Task: estimate the r2SCAN+U result for Tl2Ba5Mn5(SO4)12 [P2].
Answer: bulk modulus 32 GPa

Q: What does r2SCAN+rVV10 give for Cd4Te2SeS [I-42m]?
A: The bulk modulus is 50 GPa.

Q: What does r2SCAN meta-GGA give for the (001) surface of CoNi2Pt7 [P2/m]?
A: The adsorption energy of whole H2O in r2SCAN is -0.31 eV.

Task: estimate the r2SCAN+rVV10 result for La2Bi3RhTe9 [P31m].
Answer: density 6.97 g/cm³, energy above competing phases 169 meV/atom and cohesive energy 3.65 eV/atom